[HSE] Al4Se5S (Cm): D_calc = 3.561 g/cm3, mean nearest-neighbor separation = 2.320 Å, a = 6.824 Å, lattice parameter b = 11.53 Å, lattice parameter c = 6.821 Å, angle β between the conventional lattice vectors a and c = 111.6 degrees
[r²SCAN] Sc2Zr2Fe2SiGe3 (Cm, No. 8): D_calc = 6.320 g/cm3, mean nearest-neighbor separation = 2.481 Å, a = 9.964 Å, lattice parameter b = 3.949 Å, lattice parameter c = 9.606 Å, angle β between the conventional lattice vectors a and c = 118.8 degrees
[GGA-PBEsol] Fe5Co3 (Im-3m, No. 229): D_calc = 8.614 g/cm3, mean nearest-neighbor separation = 2.426 Å, a = 5.602 Å, average distance between Co and its 8 nearest neighbours = 2.426 Å
[r²SCAN] Li2CaY3S6 (C2/m, No. 12): D_calc = 3.376 g/cm3, mean nearest-neighbor separation = 2.739 Å, a = 6.752 Å, lattice parameter b = 11.70 Å, lattice parameter c = 6.774 Å, angle β between the conventional lattice vectors a and c = 109.4 degrees
[HSE] YCuHf2N4 (Cmcm, No. 63): D_calc = 9.778 g/cm3, mean nearest-neighbor separation = 2.086 Å, a = 3.236 Å, lattice parameter b = 10.70 Å, lattice parameter c = 11.10 Å, average distance between Y and its 2 nearest neighbours = 2.280 Å
[HSE] CaMgAgInSe4 (I-4, No. 82): D_calc = 4.253 g/cm3, mean nearest-neighbor separation = 2.625 Å, a = 6.308 Å, lattice parameter c = 11.83 Å, average distance between Mg and its 4 nearest neighbours = 2.570 Å, average distance between Ca and its 4 nearest neighbours = 2.835 Å
[r²SCAN] Mg8RuRh3Ir2Au2 (Pm, No. 6): D_calc = 9.447 g/cm3, mean nearest-neighbor separation = 2.662 Å, a = 7.642 Å, lattice parameter b = 4.412 Å, lattice parameter c = 7.648 Å, angle β between the conventional lattice vectors a and c = 109.5 degrees
[r²SCAN] Co2PdPtNi5 (Cm): D_calc = 11.20 g/cm3, mean nearest-neighbor separation = 2.472 Å, a = 10.76 Å, lattice parameter b = 3.630 Å, lattice parameter c = 5.705 Å, angle β between the conventional lattice vectors a and c = 108.5 degrees
[r²SCAN] Co4Ni2Al9 (R3, No. 146): D_calc = 4.932 g/cm3, mean nearest-neighbor separation = 2.407 Å, a = 6.905 Å, lattice parameter c = 14.58 Å, average distance between Co and its 11 nearest neighbours = 2.515 Å, average distance between Ni and its 11 nearest neighbours = 2.529 Å
[r²SCAN] LaYAu8Ag4 (P4/mmm, No. 123): D_calc = 13.39 g/cm3, mean nearest-neighbor separation = 2.823 Å, a = 7.177 Å, lattice parameter c = 5.380 Å, average distance between La and its 12 nearest neighbours = 3.285 Å, average distance between Y and its 12 nearest neighbours = 3.234 Å
[r²SCAN] In4AlGa3N2As6 (Cm, No. 8): D_calc = 5.566 g/cm3, mean nearest-neighbor separation = 2.274 Å, a = 11.08 Å, lattice parameter b = 7.965 Å, lattice parameter c = 7.931 Å, angle β between the conventional lattice vectors a and c = 90.12 degrees
[r²SCAN] Ti2NbCo4Ge4 (Immm, No. 71): D_calc = 7.980 g/cm3, mean nearest-neighbor separation = 2.402 Å, a = 3.690 Å, lattice parameter b = 6.500 Å, lattice parameter c = 12.40 Å, average distance between Ti and its 6 nearest neighbours = 2.723 Å
[GGA-PBEsol] Ti6VCrMn8 (I4/mmm): D_calc = 7.026 g/cm3, mean nearest-neighbor separation = 2.494 Å, a = 4.101 Å, lattice parameter c = 23.32 Å, average distance between V and its 8 nearest neighbours = 2.456 Å, average distance between Cr and its 8 nearest neighbours = 2.456 Å
[GGA-PBEsol] YScHg4 (P-1, No. 2): D_calc = 11.69 g/cm3, mean nearest-neighbor separation = 3.031 Å, average distance between Hg and its 10 nearest neighbours = 3.132 Å
[GGA-PBEsol] Fe5Ag3PtNi (Pmm2, No. 25): D_calc = 10.62 g/cm3, mean nearest-neighbor separation = 2.541 Å, a = 2.651 Å, lattice parameter b = 3.790 Å, lattice parameter c = 13.33 Å, average distance between Pt and its 12 nearest neighbours = 2.655 Å
[r²SCAN] Cd2HfSnO6 (P2_1/c, No. 14): D_calc = 8.349 g/cm3, mean nearest-neighbor separation = 2.108 Å, a = 5.494 Å, lattice parameter b = 5.637 Å, lattice parameter c = 9.653 Å, angle β between the conventional lattice vectors a and c = 124.7 degrees
[GGA-PBEsol] SrMgP2O7 (C2): D_calc = 3.536 g/cm3, mean nearest-neighbor separation = 1.658 Å, a = 6.791 Å, lattice parameter b = 8.678 Å, lattice parameter c = 4.602 Å, angle β between the conventional lattice vectors a and c = 98.10 degrees
[r²SCAN] Ca4Cd3Ag (Im-3m, No. 229): D_calc = 4.629 g/cm3, mean nearest-neighbor separation = 3.279 Å, a = 7.573 Å, average distance between Ag and its 8 nearest neighbours = 3.279 Å, average distance between Cd and its 8 nearest neighbours = 3.279 Å
[r²SCAN] Sn2AgAu3In2Bi2 (P3m1): D_calc = 9.278 g/cm3, mean nearest-neighbor separation = 2.769 Å, a = 4.556 Å, lattice parameter c = 15.77 Å, average distance between Au and its 5 nearest neighbours = 2.765 Å, average distance between Ag and its 5 nearest neighbours = 2.807 Å
[HSE] YScGa2O6 (P-3, No. 147): D_calc = 5.308 g/cm3, mean nearest-neighbor separation = 1.979 Å, a = 5.871 Å, lattice parameter c = 11.61 Å, average distance between Y and its 7 nearest neighbours = 2.313 Å, average distance between Sc and its 7 nearest neighbours = 2.219 Å
[r²SCAN] MgSc5Cu3Ni3 (Imm2, No. 44): D_calc = 5.323 g/cm3, mean nearest-neighbor separation = 2.701 Å, a = 4.486 Å, lattice parameter b = 13.48 Å, lattice parameter c = 6.354 Å, average distance between Cu and its 14 nearest neighbours = 2.933 Å
[r²SCAN] MnNi4Si5Ge (Cm, No. 8): D_calc = 5.579 g/cm3, mean nearest-neighbor separation = 2.272 Å, a = 8.266 Å, lattice parameter b = 8.486 Å, lattice parameter c = 5.915 Å, angle β between the conventional lattice vectors a and c = 133.8 degrees
[GGA-PBEsol] Cd4At7Cl (P1): D_calc = 6.414 g/cm3, mean nearest-neighbor separation = 2.781 Å, a = 7.597 Å, lattice parameter b = 7.657 Å, lattice parameter c = 9.095 Å, average distance between At and its 2 nearest neighbours = 2.874 Å
[r²SCAN] Ni3Ag5 (Cmmm): D_calc = 10.10 g/cm3, mean nearest-neighbor separation = 2.680 Å, a = 7.850 Å, lattice parameter b = 7.864 Å, lattice parameter c = 3.810 Å, average distance between Ni and its 12 nearest neighbours = 2.736 Å
[r²SCAN] V2WSi5Ge (C2): D_calc = 7.015 g/cm3, mean nearest-neighbor separation = 2.474 Å, a = 4.624 Å, lattice parameter b = 7.981 Å, lattice parameter c = 6.398 Å, angle β between the conventional lattice vectors a and c = 90.06 degrees
[r²SCAN] Ta3NbCo12 (Im-3m, No. 229): D_calc = 11.93 g/cm3, mean nearest-neighbor separation = 2.545 Å, a = 7.203 Å, average distance between Ta and its 12 nearest neighbours = 2.547 Å, average distance between Nb and its 12 nearest neighbours = 2.545 Å
[r²SCAN] Cs2K2TeSe (Imma, No. 74): D_calc = 3.455 g/cm3, mean nearest-neighbor separation = 3.455 Å, a = 7.689 Å, lattice parameter b = 7.779 Å, lattice parameter c = 17.69 Å, average distance between Se and its 9 nearest neighbours = 3.678 Å
[r²SCAN] Cu2HgGeTeS3 (Cm, No. 8): D_calc = 5.906 g/cm3, mean nearest-neighbor separation = 2.353 Å, a = 8.058 Å, lattice parameter b = 8.016 Å, lattice parameter c = 6.687 Å, angle β between the conventional lattice vectors a and c = 125.7 degrees
[r²SCAN] HfTiZr6Pd4 (I4mm, No. 107): D_calc = 8.531 g/cm3, mean nearest-neighbor separation = 2.862 Å, a = 4.656 Å, lattice parameter c = 21.54 Å, average distance between Hf and its 14 nearest neighbours = 3.108 Å, average distance between Ti and its 14 nearest neighbours = 3.106 Å
[r2SCAN+D3(BJ)] Sb2AsTeS (C2/m, No. 12): D_calc = 5.742 g/cm3, mean nearest-neighbor separation = 2.569 Å, a = 11.34 Å, lattice parameter b = 4.071 Å, lattice parameter c = 13.08 Å, angle β between the conventional lattice vectors a and c = 113.7 degrees
[r²SCAN] ScAl3Ge2Se2 (I4/mmm, No. 139): D_calc = 4.521 g/cm3, mean nearest-neighbor separation = 2.646 Å, a = 5.442 Å, lattice parameter c = 10.64 Å, average distance between Sc and its 6 nearest neighbours = 2.720 Å, average distance between Al and its 6 nearest neighbours = 2.695 Å
[r²SCAN] Ca2Au2Mg3ZnGa2 (C2): D_calc = 5.995 g/cm3, mean nearest-neighbor separation = 2.764 Å, a = 5.817 Å, lattice parameter b = 12.64 Å, lattice parameter c = 5.823 Å, angle β between the conventional lattice vectors a and c = 103.5 degrees